{"formula": "clean Ta(110)", "case": "surface Ta atom (bonded to 10 Ta, and to Cl of the adsorbate; level with the adsorbate-free surface's top heavy atom; one of 2 alike) beside the adsorbed product of the step AlCl3 → AlCl2* + Cl*, adsorbed at an areal density of 0.81/nm²", "xc": "r2SCAN+rVV10", "remark": "the product may have lower forms", "smallest bond length d(Ta–Ta) [angstrom]": 2.77, "maximum Ta–Ta bond length [angstrom]": 3.48, "surface–adsorbate Ta–Cl bond length [angstrom]": 2.54}